Crystal & Symmetry & Functional & Result \\
\hline
Ac(OH)S & P3m1 & r2SCAN shifted to the HSE06 gap & onset of direct absorption at 1 per μm 3.02 eV; theoretical onset above band gap 0.03 eV; onset of direct absorption at 10 per μm 4.31 eV; direct absorption at 589 nm 0.00 per μm; efficiency of an ideal solar cell 0.5 μm thick by direct absorption 4.1 % \\
K3BAs2 & C2/c & r2SCAN+rVV10 & bulk modulus 20 GPa \\
Tl3Ce2PrS6 & C2/m & r2SCAN+rVV10 & hole mass (along a) 36 m_e; hole mass (along b) 37 m_e \\
BiSc6Se2S3 & C2/m & r2SCAN & states at the Fermi level 0.42 per eV per atom \\